Calculated properties

compound, space group, case, method, remark, defect formation energy [eV]
ZrSnTe4, "Imma, #74", "neutral Sn vacancy, supercell size: 24 atoms, reference: pure elements", r2SCAN, -, 1.94
Y3TaPd12, "P4/mmm, #123", "neutral Y-on-Pd antisite (site 4 of 5), supercell size: 32 atoms, reference: pure elements", PET-OMAD-S (machine-learned potential), -, 1.00
Hf2Zr2SnSe10, "P-3m1, #164", "neutral Se vacancy (site 3 of 5), supercell size: 45 atoms, reference: pure elements", r²SCAN-L, doubtful: it includes the strain energy of another functional's geometry, 3.28
ordered Sb2Se1.5Te1.5, -, "neutral Sb vacancy (site 1 of 4) in a sheet, supercell size: 20 atoms, reference: pure elements", MACE-MPA-0 (machine-learned potential), -, 1.39